Relaxed structures from a DFT study of the reaction SiH2Cl2(g) → SiH2Cl* + Cl* (dissociative adsorption; SiH2Cl goes to the N rest atom and Cl to the Ga adatom) at an adatom and the nearest rest atom (bare Ga and bare N) on clean GaN(000-1)-2×2 with Ga adatoms

They can include metastable forms and reference structures, such as a clean host or a free molecule. Learned potentials proposed many of the starting structures, and made any amorphous part.

A slab (Cl2Ga51H20N51Si), relaxed in r2SCAN+rVV10 with the first 45 atoms held:
125
Lattice="11.0051 0 0 -5.5026 9.5307 0 0 0 30" pbc="T T F"
H 0.884 0.057 6
H 2.359 0.795 6
H 7.762 2.325 6
H 6.386 3.234 6
H 7.861 3.972 6
H 2.26 5.502 6
H 0.884 6.411 6
H 2.359 7.149 6
H -3.243 8.679 6
N 1.834 0 6.337
N 7.337 3.177 6.337
N 1.834 6.354 6.337
H 7.337 0 6.707
H -0.917 1.588 6.707
H 4.586 1.588 6.707
H 1.834 3.177 6.707
H -0.917 4.765 6.707
H 4.585 4.765 6.707
H -3.668 6.354 6.707
H -0.917 7.942 6.707
H 4.585 7.942 6.707
Ga 1.834 0 8.277
Ga 7.337 0 8.277
Ga -0.917 1.588 8.277
Ga 4.586 1.588 8.277
Ga 1.834 3.177 8.277
Ga 7.337 3.177 8.277
Ga -0.917 4.765 8.277
Ga 4.585 4.765 8.277
Ga -3.668 6.354 8.277
Ga 1.834 6.354 8.277
Ga -0.917 7.942 8.277
Ga 4.585 7.942 8.277
N 3.668 0 8.915
N 9.171 0 8.915
N 0.917 1.588 8.915
N 6.42 1.588 8.915
N -1.834 3.177 8.915
N 3.668 3.177 8.915
N 0.917 4.765 8.915
N 6.42 4.765 8.915
N -1.834 6.354 8.915
N 3.668 6.354 8.915
N -4.585 7.942 8.915
N 0.917 7.942 8.915
Ga 9.168 0.005 10.855
Ga 0.918 1.586 10.854
Ga 6.427 1.589 10.866
Ga 3.665 3.181 10.854
Ga 9.166 3.171 10.866
Ga 0.925 4.768 10.868
Ga 6.421 4.763 10.853
Ga 3.662 6.349 10.866
Ga -1.836 6.358 10.854
Ga -4.579 7.945 10.866
Ga 0.919 7.939 10.854
Ga -1.839 9.525 10.867
N 1.829 0.01 11.523
N -0.905 1.589 11.519
N 4.587 1.586 11.469
N 1.827 3.166 11.515
N 7.331 3.186 11.52
N -0.918 4.763 11.469
N 4.598 4.766 11.513
N 7.33 6.344 11.514
N 1.829 6.364 11.523
N -0.904 7.943 11.517
N 4.586 7.941 11.471
N 1.828 9.52 11.518
Ga 4.584 1.59 13.392
Ga -0.916 4.764 13.393
Ga 4.583 7.938 13.395
Ga 1.82 0.025 13.476
Ga -0.89 1.588 13.474
Ga 1.821 3.155 13.468
Ga 7.326 3.197 13.47
Ga 4.606 4.766 13.465
Ga 7.326 6.335 13.465
Ga 1.824 6.374 13.478
Ga -0.888 7.942 13.471
Ga 1.821 9.505 13.472
N 3.671 0.002 14.034
N 6.418 1.588 14.035
N -1.835 3.178 14.039
N 3.67 3.174 14.027
N 0.913 4.764 14.029
N -1.832 6.352 14.031
N 3.672 6.354 14.04
N 6.417 7.943 14.033
N 3.67 9.527 14.035
N 0.917 1.59 14.272
N 6.421 4.766 14.256
N 0.918 7.941 14.274
Ga 3.716 3.091 15.949
Ga 3.728 0.105 15.953
Ga 6.299 1.586 15.952
Ga -1.774 3.285 15.961
Ga 0.805 4.762 15.95
Ga -1.77 6.248 15.951
Ga 3.727 6.44 15.967
Ga 6.294 7.946 15.952
Ga 3.73 9.418 15.953
Ga 6.409 4.777 16.308
Ga 0.924 1.603 16.362
Ga 0.923 7.927 16.364
N 4.58 1.597 16.637
N -0.913 4.767 16.645
N 4.584 7.934 16.649
N 7.394 0.102 16.723
N 9.969 1.587 16.721
N 7.387 3.077 16.74
N 1.896 3.289 16.735
N 1.896 6.239 16.737
N -3.61 6.458 16.712
N -1.036 7.943 16.721
N -3.609 9.43 16.722
N 4.465 4.753 16.75
Ga 8.262 1.578 17.661
Ga 2.72 4.769 17.709
Ga -2.752 7.941 17.655
H 5.063 2.723 18.563
H 6.117 5.044 19.079
Si 5.336 3.861 19.458
Cl 3.385 4.625 20.029
Cl 6.098 3.177 21.238

A slab (Cl2Ga51H20N51Si), relaxed in r2SCAN+rVV10 with the first 45 atoms held:
125
Lattice="11.0051 0 0 -5.5026 9.5307 0 0 0 30" pbc="T T F"
H 0.884 0.057 6
H 2.359 0.795 6
H 7.762 2.325 6
H 6.386 3.234 6
H 7.861 3.972 6
H 2.26 5.502 6
H 0.884 6.411 6
H 2.359 7.149 6
H -3.243 8.679 6
N 1.834 0 6.337
N 7.337 3.177 6.337
N 1.834 6.354 6.337
H 7.337 0 6.707
H -0.917 1.588 6.707
H 4.586 1.588 6.707
H 1.834 3.177 6.707
H -0.917 4.765 6.707
H 4.585 4.765 6.707
H -3.668 6.354 6.707
H -0.917 7.942 6.707
H 4.585 7.942 6.707
Ga 1.834 0 8.277
Ga 7.337 0 8.277
Ga -0.917 1.588 8.277
Ga 4.586 1.588 8.277
Ga 1.834 3.177 8.277
Ga 7.337 3.177 8.277
Ga -0.917 4.765 8.277
Ga 4.585 4.765 8.277
Ga -3.668 6.354 8.277
Ga 1.834 6.354 8.277
Ga -0.917 7.942 8.277
Ga 4.585 7.942 8.277
N 3.668 0 8.915
N 9.171 0 8.915
N 0.917 1.588 8.915
N 6.42 1.588 8.915
N -1.834 3.177 8.915
N 3.668 3.177 8.915
N 0.917 4.765 8.915
N 6.42 4.765 8.915
N -1.834 6.354 8.915
N 3.668 6.354 8.915
N -4.585 7.942 8.915
N 0.917 7.942 8.915
Ga 9.17 0.005 10.853
Ga 0.919 1.585 10.854
Ga 6.427 1.591 10.865
Ga 3.666 3.182 10.854
Ga 9.165 3.172 10.866
Ga 0.924 4.767 10.865
Ga 6.421 4.763 10.854
Ga 3.664 6.348 10.865
Ga -1.838 6.358 10.853
Ga -4.578 7.944 10.867
Ga 0.919 7.94 10.853
Ga -1.84 9.525 10.865
N 1.829 0.01 11.524
N -0.904 1.589 11.516
N 4.586 1.585 11.468
N 1.827 3.166 11.514
N 7.331 3.187 11.523
N -0.917 4.764 11.469
N 4.598 4.766 11.517
N 7.33 6.343 11.518
N 1.829 6.364 11.519
N -0.905 7.942 11.514
N 4.587 7.941 11.47
N 1.828 9.521 11.514
Ga 4.584 1.588 13.391
Ga -0.914 4.765 13.392
Ga 4.583 7.938 13.394
Ga 1.821 0.023 13.478
Ga -0.888 1.589 13.47
Ga 1.822 3.154 13.467
Ga 7.323 3.202 13.475
Ga 4.609 4.767 13.471
Ga 7.322 6.329 13.471
Ga 1.825 6.371 13.469
Ga -0.894 7.942 13.464
Ga 1.824 9.513 13.464
N 3.672 -0.001 14.038
N 6.418 1.589 14.031
N -1.832 3.18 14.034
N 3.671 3.173 14.026
N 0.914 4.764 14.03
N -1.832 6.352 14.034
N 3.668 6.356 14.039
N 6.416 7.941 14.035
N 3.671 9.529 14.031
N 0.919 1.59 14.271
N 6.418 4.766 14.273
N 0.917 7.943 14.256
Ga 3.723 3.079 15.946
Ga 3.734 0.106 15.959
Ga 6.296 1.591 15.95
Ga -1.771 3.282 15.953
Ga 0.818 4.763 15.951
Ga -1.775 6.248 15.951
Ga 3.715 6.447 15.966
Ga 6.29 7.939 15.953
Ga 3.735 9.425 15.95
Ga 0.932 7.938 16.305
Ga 0.927 1.602 16.36
Ga 6.404 4.763 16.361
N 4.585 1.594 16.644
N -0.907 4.765 16.64
N 4.579 7.937 16.649
N 7.398 0.102 16.71
N 9.972 1.589 16.721
N 7.398 3.074 16.72
N 1.902 3.286 16.734
N 4.457 4.761 16.735
N -3.608 6.455 16.722
N -1.028 7.936 16.739
N -3.609 9.426 16.719
N 1.885 6.243 16.752
Ga 8.254 1.586 17.653
Ga 2.773 4.739 17.706
Ga -2.764 7.946 17.657
H -0.157 5.767 18.591
H 1.352 7.823 19.077
Si 0.711 6.564 19.472
Cl 2.336 5.242 20.03
Cl -0.236 6.899 21.262

A slab (Cl2Ga51H20N51Si), relaxed in r2SCAN+rVV10 with the first 45 atoms held:
125
Lattice="11.0051 0 0 -5.5026 9.5307 0 0 0 30" pbc="T T F"
H 0.884 0.057 6
H 2.359 0.795 6
H 7.762 2.325 6
H 6.386 3.234 6
H 7.861 3.972 6
H 2.26 5.502 6
H 0.884 6.411 6
H 2.359 7.149 6
H -3.243 8.679 6
N 1.834 0 6.337
N 7.337 3.177 6.337
N 1.834 6.354 6.337
H 7.337 0 6.707
H -0.917 1.588 6.707
H 4.586 1.588 6.707
H 1.834 3.177 6.707
H -0.917 4.765 6.707
H 4.585 4.765 6.707
H -3.668 6.354 6.707
H -0.917 7.942 6.707
H 4.585 7.942 6.707
Ga 1.834 0 8.277
Ga 7.337 0 8.277
Ga -0.917 1.588 8.277
Ga 4.586 1.588 8.277
Ga 1.834 3.177 8.277
Ga 7.337 3.177 8.277
Ga -0.917 4.765 8.277
Ga 4.585 4.765 8.277
Ga -3.668 6.354 8.277
Ga 1.834 6.354 8.277
Ga -0.917 7.942 8.277
Ga 4.585 7.942 8.277
N 3.668 0 8.915
N 9.171 0 8.915
N 0.917 1.588 8.915
N 6.42 1.588 8.915
N -1.834 3.177 8.915
N 3.668 3.177 8.915
N 0.917 4.765 8.915
N 6.42 4.765 8.915
N -1.834 6.354 8.915
N 3.668 6.354 8.915
N -4.585 7.942 8.915
N 0.917 7.942 8.915
Ga 9.169 0.005 10.854
Ga 0.918 1.586 10.854
Ga 6.428 1.59 10.866
Ga 3.665 3.182 10.853
Ga 9.166 3.171 10.866
Ga 0.925 4.767 10.866
Ga 6.421 4.762 10.854
Ga 3.663 6.348 10.866
Ga -1.837 6.358 10.854
Ga -4.578 7.944 10.866
Ga 0.919 7.939 10.854
Ga -1.84 9.525 10.866
N 1.828 0.01 11.523
N -0.904 1.589 11.516
N 4.585 1.587 11.467
N 1.828 3.166 11.518
N 7.331 3.187 11.52
N -0.916 4.765 11.468
N 4.598 4.765 11.517
N 7.33 6.343 11.517
N 1.829 6.363 11.522
N -0.905 7.943 11.516
N 4.587 7.94 11.469
N 1.828 9.52 11.514
Ga 4.587 1.589 13.389
Ga -0.917 4.763 13.391
Ga 4.584 7.944 13.393
Ga 1.819 0.024 13.475
Ga -0.893 1.588 13.471
Ga 1.821 3.152 13.471
Ga 7.326 3.199 13.473
Ga 4.613 4.764 13.47
Ga 7.323 6.33 13.471
Ga 1.822 6.375 13.475
Ga -0.89 7.942 13.468
Ga 1.823 9.509 13.467
N 3.67 0.003 14.033
N 6.415 1.588 14.026
N -1.831 3.181 14.031
N 3.67 3.173 14.037
N 0.915 4.764 14.034
N -1.832 6.352 14.033
N 3.672 6.354 14.034
N 6.417 7.942 14.034
N 3.669 9.527 14.033
N 0.915 1.588 14.272
N 6.42 4.764 14.269
N 0.917 7.943 14.267
Ga 3.728 0.104 15.948
Ga 6.32 1.588 15.944
Ga 3.731 3.07 15.955
Ga -1.779 3.275 15.953
Ga 0.793 4.763 15.953
Ga -1.769 6.246 15.952
Ga 3.734 6.46 15.953
Ga 6.291 7.943 15.952
Ga 3.718 9.435 15.958
Ga 0.928 7.951 16.347
Ga 0.902 1.589 16.359
Ga 6.429 4.75 16.355
N 4.597 1.585 16.645
N -0.918 4.762 16.648
N 4.581 7.948 16.647
N 7.394 0.112 16.74
N 9.961 1.59 16.735
N 7.401 3.065 16.731
N 1.896 3.277 16.725
N 4.469 4.762 16.724
N 1.895 6.25 16.713
N -3.61 6.454 16.716
N -1.035 7.947 16.722
N -3.608 9.429 16.721
Ga 8.266 1.597 17.693
Ga 2.75 4.771 17.656
Ga -2.758 7.934 17.651
H 5.33 0.865 18.661
Si 5.967 0.346 19.897
Cl 0.834 7.881 19.878
Cl 7.844 1.35 20.113
H 5.314 0.687 21.176
